Calculated properties

According to harmonic transition-state theory on RPBE//rev-vdW-DF2, the reaction NH<sub>2</sub>* + O* → NH* + OH* on Al-terminated D023-ZrAl<sub>3</sub>(110) has a log10 of the forward rate coefficient in s⁻¹ per surface site at 200 °C, for unit coverages of the reactants of -1.0, a log10 of the forward rate coefficient in s⁻¹ per surface site at 300 °C, for unit coverages of the reactants of 1.5, a log10 of the forward rate coefficient in s⁻¹ per surface site at 400 °C, for unit coverages of the reactants of 3.2 and a log10 k<sub>b</sub> (s⁻¹ per site, unit coverages) at 300 °C of 6.6.
At the harmonic transition-state theory on r2SCAN+rVV10//rev-vdW-DF2 level, the reaction Al(CH3CH(CH2)CH3)2(acac)* → Al(CH3CH(CH2)CH3)2* + acac* on Al-terminated NiAl(100) (acac: acetylacetonate) (remark: the same calculation in rev-vdW-DF2 missed its lab check on barriers; only an estimate, as no saddle converged) shows a decadic logarithm of the forward rate coefficient in s⁻¹ at 200 °C of 1.6, a decadic logarithm of the forward rate coefficient in s⁻¹ at 300 °C of 3.8, a decadic logarithm of the forward rate coefficient in s⁻¹ at 400 °C of 5.4, a log10 k<sub>b</sub> (s⁻¹ per site, unit coverages) at 300 °C of 6.0 and a log10 of the reaction probability per gas-surface collision at 300 °C of 0.0.
At the harmonic transition-state theory on RPBE//rev-vdW-DF2 level, the reaction Ir(EtCp)(CO)2* → Ir(cyclo[C(CHCH3)CHCHCHCH])(CO)2* + H* on Ir(111) precovered with 1.9 (EtCp) per nm² (1.61 nm² cell) (remark: an adsorbate's ring lies on the surface, and has nearly left its metal; may be too fast, as any rise to the separated fragments isn't counted; the reactant is unbound in this method, so this means little) shows a decadic logarithm of the forward rate coefficient in s⁻¹ at 200 °C of 10.4, a decadic logarithm of the forward rate coefficient in s⁻¹ at 300 °C of 10.9 and a decadic logarithm of the forward rate coefficient in s⁻¹ at 400 °C of 11.3.
According to harmonic transition-state theory on r2SCAN+rVV10//rev-vdW-DF2, the reaction RhCl(CO)2* → Rh(CO)2* + Cl* on Rh(211) precovered with 7.5 O per nm² (1.07 nm² cell) (remark: the same calculation in rev-vdW-DF2 missed its lab check on clean surfaces' barriers; the layer rearranges into a higher form than its reference, and a lower one may exist; the barrier may be too high, as the path starts above the reactants' lowest state; the slab's lower magnetic state isn't used; may be too fast, as any rise to the separated fragments isn't counted) has a decadic logarithm of the forward rate coefficient in s⁻¹ at 200 °C of 10.6, a decadic logarithm of the forward rate coefficient in s⁻¹ at 300 °C of 11.2 and a decadic logarithm of the forward rate coefficient in s⁻¹ at 400 °C of 11.5.
At the harmonic transition-state theory on rev-vdW-DF2 level, the HCOOH* → HCOO* + H* step on the (0001) facet of Ru precovered with 1.3 DMPD per nm² (1.59 nm² cell, dmpd: 2,4-dimethylpentadienyl) (remark: this method missed its lab check on clean surfaces' barriers) shows a decadic logarithm of the forward rate coefficient in s⁻¹ at 200 °C of 13.0, a decadic logarithm of the forward rate coefficient in s⁻¹ at 300 °C of 13.1, a decadic logarithm of the forward rate coefficient in s⁻¹ at 400 °C of 13.1 and a log10 k<sub>b</sub> (s⁻¹ per site, unit coverages) at 300 °C of 2.7.
According to harmonic transition-state theory on RPBE//rev-vdW-DF2, loss of one H atom from adsorbed CHCHCHC to the surface, forming CCHCHC* and H*, on Al-terminated Ni<sub>2</sub>Al<sub>3</sub>(10-11) has a decadic logarithm of the forward rate coefficient in s⁻¹ at 200 °C of -3.7, a decadic logarithm of the forward rate coefficient in s⁻¹ at 300 °C of -0.7, a decadic logarithm of the forward rate coefficient in s⁻¹ at 400 °C of 1.4 and a log10 k<sub>b</sub> (s⁻¹ per site, unit coverages) at 300 °C of 2.1.
At the harmonic transition-state theory on optB88-vdW//rev-vdW-DF2 level, the reaction MoO2(acac)2* → MoO(acac)2* + O* on Mo(321) precovered with 5.4 Si per nm² (1.67 nm² cell, acac: acetylacetonate) (remark: the same calculation in rev-vdW-DF2 missed its lab check on clean surfaces' barriers; may be too fast, as any rise to the separated fragments isn't counted) shows a decadic logarithm of the forward rate coefficient in s⁻¹ at 200 °C of 10.8, a decadic logarithm of the forward rate coefficient in s⁻¹ at 300 °C of 11.0, a decadic logarithm of the forward rate coefficient in s⁻¹ at 400 °C of 11.2 and a log10 of the reaction probability per gas-surface collision at 300 °C of 0.0.
At the harmonic transition-state theory on rev-vdW-DF2 level, the reaction CH3CH* → CH3C* + H* on Al/Ru-terminated RuAl(110) (remark: this method missed its lab check on barriers; the saddle is mainly another motion than the bond's breaking) shows a decadic logarithm of the forward rate coefficient in s⁻¹ at 200 °C of 12.0, a decadic logarithm of the forward rate coefficient in s⁻¹ at 300 °C of 12.3, a decadic logarithm of the forward rate coefficient in s⁻¹ at 400 °C of 12.6 and a log10 k<sub>b</sub> (s⁻¹ per site, unit coverages) at 300 °C of 3.1.
According to harmonic transition-state theory on RPBE//rev-vdW-DF2, CH<sub>3</sub>CH<sub>2</sub>CH<sub>2</sub>CH<sub>3</sub>* → CH<sub>3</sub>CH<sub>2</sub>CH<sub>2</sub>CH<sub>2</sub>* + H* on Al/Cu-terminated η2-CuAl(001) (axes b < c < a) (remark: the reactant is unbound in this method, so this means little) has a decadic logarithm of the forward rate coefficient in s⁻¹ at 200 °C of -3.6, a decadic logarithm of the forward rate coefficient in s⁻¹ at 300 °C of -0.9 and a decadic logarithm of the forward rate coefficient in s⁻¹ at 400 °C of 1.0.